Calculations on P diffusion along the coincidence interface of Rh(111) with β-Si3N4(0001) (matched at 25:3 surface cells, rotated by 30°, Si3N4 strained by 2% and 2%) with RPBE (remark: the same calculation in r2SCAN missed its lab check; an idealized interface) yield a segregation energy, E_seg, with respect to the most stable bulk site in Rh (negative for attraction) of -1.75 eV.
Calculations on tungsten diffusing along a symmetric Σ3 (112)[11̄0] tilt boundary in FCC rhodium with RPBE (remark: the same calculation in r2SCAN missed its lab check) yield a segregation energy, E_seg, with respect to the most stable bulk site in Rh (negative for attraction) of -0.05 eV.
Calculations on Ti diffusion along the coincident-site Rh(111)/TaN(0001) heterointerface (Ta-terminated, WC-type TaN) (surface cell ratio 16:13, misorientation 13.9°, ε1 = 1.5% and ε2 = 1.5% in TaN) with RPBE (remark: the same calculation in r2SCAN missed its lab check; an idealized interface) yield a segregation energy, E_seg, with respect to the most stable bulk site in Rh (negative for attraction) of 0.15 eV.
With RPBE, we obtain for diffusive transport of yttrium along the Rh(111)/TiN(111) coincidence interface (TiN terminated by Ti) (surface cell ratio 16:13, misorientation 13.9°, ε1 = -0.4% and ε2 = -0.4% in TiN) (remark: the same calculation in r2SCAN missed its lab check; an idealized interface) a segregation energy, E_seg, with respect to the most stable bulk site in Rh (negative for attraction) of -0.28 eV.